We ran r²SCAN+U+rVV10 on KVCl5 (Imm2) and found that its other spins edge below the valence band top is 0.39 eV and its other spins edge above the conduction band bottom is 0.76 eV. When Co10Ge3O16 (R-3m) is calculated with r²SCAN+U, the other spins edge below the valence band top is 0.06 eV and the other spins edge above the conduction band bottom is 0.24 eV.